DFT results

With PBEsol, we obtain for Sc<sub>3</sub>RuRh<sub>2</sub>Ga<sub>3</sub>(10-10) (P-62m) (film thickness 18.9 Å) a surface energy γ of 1.79 J/m2.